| formula | symmetry | method | volume per atom [Å³/atom] |
|---|---|---|---|
| LaScS2 | R-3m | r2SCAN+rVV10 | 21.1 |
| MgLu2Se4 | #166 | HSE06+D3 | 23.8 |